compound  symmetry  method  result
Mg3MnO2(BO3)2  C2/m  r2SCAN+U  root mean square displacement (RMSD) of B along the crystallographic a axis at 298 K 0.065 angstrom; r.m.s. amplitude of vibration of boron parallel to the b axis at 298 K 0.068 angstrom; rms displacement of B along c at 298 K 0.059 angstrom; root mean square displacement (RMSD) of O along the crystallographic a axis at 298 K 0.069 angstrom; r.m.s. amplitude of vibration of oxygen parallel to the b axis at 298 K 0.077 angstrom; rms displacement of O along c at 298 K 0.064 angstrom
CeSe2S  P2_1/m, no. 11  r2SCAN+rVV10  root mean square displacement (RMSD) of S along the crystallographic a axis at 298 K 0.093 angstrom; r.m.s. amplitude of vibration of sulfur parallel to the b axis at 298 K 0.100 angstrom; rms displacement of S along c at 298 K 0.110 angstrom
La3SiN4F  Pnma, no. 62  r²SCAN  root mean square displacement (RMSD) of N along the crystallographic a axis at 298 K 0.088 angstrom; r.m.s. amplitude of vibration of nitrogen parallel to the b axis at 298 K 0.084 angstrom; rms displacement of N along c at 298 K 0.090 angstrom; root mean square displacement (RMSD) of F along the crystallographic a axis at 298 K 0.092 angstrom; r.m.s. amplitude of vibration of fluorine parallel to the b axis at 298 K 0.132 angstrom; rms displacement of F along c at 298 K 0.108 angstrom
W2Te3Se  Pm, no. 6  r2SCAN+rVV10  root mean square displacement (RMSD) of W along the crystallographic a axis at 298 K 0.062 angstrom; r.m.s. amplitude of vibration of tungsten parallel to the b axis at 298 K 0.074 angstrom; rms displacement of W along c at 298 K 0.089 angstrom; root mean square displacement (RMSD) of Te along the crystallographic a axis at 298 K 0.079 angstrom; r.m.s. amplitude of vibration of tellurium parallel to the b axis at 298 K 0.080 angstrom; rms displacement of Te along c at 298 K 0.095 angstrom
DyCrO3  Pnma  r2SCAN+U  root mean square displacement (RMSD) of Dy along the crystallographic a axis at 298 K 0.058 angstrom; r.m.s. amplitude of vibration of dysprosium parallel to the b axis at 298 K 0.064 angstrom; rms displacement of Dy along c at 298 K 0.064 angstrom; root mean square displacement (RMSD) of Cr along the crystallographic a axis at 298 K 0.052 angstrom; r.m.s. amplitude of vibration of chromium parallel to the b axis at 298 K 0.052 angstrom; rms displacement of Cr along c at 298 K 0.053 angstrom
boron subarsenide (B6As)  -  r²SCAN  rms displacement of B along c at 298 K 0.058 angstrom; root-mean-square displacement of boron perpendicular to the c axis at 298 K 0.058 angstrom; rms displacement of As along c at 298 K 0.055 angstrom; root-mean-square displacement of arsenic perpendicular to the c axis at 298 K 0.046 angstrom
Ba3SrRhO6  R-3c, no. 167  r²SCAN  rms displacement of O along c at 298 K 0.084 angstrom; root-mean-square displacement of oxygen perpendicular to the c axis at 298 K 0.092 angstrom
AgTa3O8  Ibam, no. 72  r²SCAN  root mean square displacement (RMSD) of O along the crystallographic a axis at 298 K 0.079 angstrom; r.m.s. amplitude of vibration of oxygen parallel to the b axis at 298 K 0.080 angstrom; rms displacement of O along c at 298 K 0.077 angstrom
Zr2NiP2  P63/mmc  r²SCAN  rms displacement of Zr along c at 298 K 0.064 angstrom; root-mean-square displacement of zirconium perpendicular to the c axis at 298 K 0.067 angstrom; rms displacement of Ni along c at 298 K 0.085 angstrom; root-mean-square displacement of nickel perpendicular to the c axis at 298 K 0.060 angstrom; rms displacement of P along c at 298 K 0.071 angstrom; root-mean-square displacement of phosphorus perpendicular to the c axis at 298 K 0.061 angstrom
LaMnSbO  P4/nmm, no. 129  r²SCAN  rms displacement of La along c at 298 K 0.094 angstrom; root-mean-square displacement of lanthanum perpendicular to the c axis at 298 K 0.078 angstrom; rms displacement of Mn along c at 298 K 0.106 angstrom; root-mean-square displacement of manganese perpendicular to the c axis at 298 K 0.097 angstrom; rms displacement of Sb along c at 298 K 0.090 angstrom; root-mean-square displacement of antimony perpendicular to the c axis at 298 K 0.096 angstrom
K4Ru2OCl10  I4/mmm  r2SCAN+rVV10  rms displacement of K along c at 298 K 0.153 angstrom; root-mean-square displacement of potassium perpendicular to the c axis at 298 K 0.181 angstrom; rms displacement of Ru along c at 298 K 0.101 angstrom; root-mean-square displacement of ruthenium perpendicular to the c axis at 298 K 0.112 angstrom; rms displacement of O along c at 298 K 0.103 angstrom; root-mean-square displacement of oxygen perpendicular to the c axis at 298 K 0.114 angstrom
SrAs  P-62m, no. 189  r2SCAN+rVV10  rms displacement of Sr along c at 298 K 0.097 angstrom; root-mean-square displacement of strontium perpendicular to the c axis at 298 K 0.097 angstrom; rms displacement of As along c at 298 K 0.094 angstrom; root-mean-square displacement of arsenic perpendicular to the c axis at 298 K 0.101 angstrom
SrTiSi3O9  P-6c2, no. 188  r²SCAN  rms displacement of Sr along c at 298 K 0.127 angstrom; root-mean-square displacement of strontium perpendicular to the c axis at 298 K 0.101 angstrom; rms displacement of Ti along c at 298 K 0.062 angstrom; root-mean-square displacement of titanium perpendicular to the c axis at 298 K 0.071 angstrom; rms displacement of Si along c at 298 K 0.069 angstrom; root-mean-square displacement of silicon perpendicular to the c axis at 298 K 0.064 angstrom
lithium erbium tetraphosphate  C2/c, no. 15  r²SCAN  root mean square displacement (RMSD) of P along the crystallographic a axis at 298 K 0.071 angstrom; r.m.s. amplitude of vibration of phosphorus parallel to the b axis at 298 K 0.074 angstrom; rms displacement of P along c at 298 K 0.077 angstrom; root mean square displacement (RMSD) of O along the crystallographic a axis at 298 K 0.097 angstrom; r.m.s. amplitude of vibration of oxygen parallel to the b axis at 298 K 0.097 angstrom; rms displacement of O along c at 298 K 0.098 angstrom
Ba2ZnSbN  P2_1/m, no. 11  r2SCAN+rVV10  root mean square displacement (RMSD) of Ba along the crystallographic a axis at 298 K 0.101 angstrom; r.m.s. amplitude of vibration of barium parallel to the b axis at 298 K 0.106 angstrom; rms displacement of Ba along c at 298 K 0.103 angstrom; root mean square displacement (RMSD) of Zn along the crystallographic a axis at 298 K 0.094 angstrom; r.m.s. amplitude of vibration of zinc parallel to the b axis at 298 K 0.099 angstrom; rms displacement of Zn along c at 298 K 0.117 angstrom
La2O(CN2)2  C2/c, no. 15  r²SCAN  root mean square displacement (RMSD) of O along the crystallographic a axis at 298 K 0.089 angstrom; r.m.s. amplitude of vibration of oxygen parallel to the b axis at 298 K 0.091 angstrom; rms displacement of O along c at 298 K 0.088 angstrom; root mean square displacement (RMSD) of N along the crystallographic a axis at 298 K 0.101 angstrom; r.m.s. amplitude of vibration of nitrogen parallel to the b axis at 298 K 0.103 angstrom; rms displacement of N along c at 298 K 0.110 angstrom